DFT results

[r2SCAN] Cd₂Hg₂SeS₂Te (Pm), +2% uniaxial strain along [010]: distance from tellurium to the furthest atom in its first coordination sphere = 2.844 Å, average transverse strain = -0.743 %
[r2SCAN] Ga₂STe₂ (Imm2), at 2 GPa: distance from tellurium to the furthest atom in its first coordination sphere = 2.645 Å, dilatation ΔV/V = -6.466 %
[r2SCAN] Ag4TeS7 (P1), +1.2% biaxial strain in the (001) plane: distance from tellurium to the furthest atom in its first coordination sphere = 2.398 Å, out-of-plane strain ε_⊥ for the (001) orientation = -1.407 %
[r2SCAN+rVV10] PdTeO₃ (P2₁/m), +1% biaxial strain in the (001) plane: distance from tellurium to the furthest atom in its first coordination sphere = 1.961 Å, out-of-plane strain ε_⊥ for the (001) orientation = -0.852 %